Within r2SCAN+rVV10, the reaction GeH4(g) + H* → GeH3* + H2(g) (exchange with a surface group; the two bonds swap partners) at a surface Si atom on H-terminated Si(001)-(2×1) under −3.0% in-plane strain (in-plane supercell area 2.22 nm²) is found to have an interatomic distance of the newly created Ge-Si bond in the reaction product of 2.38 Å.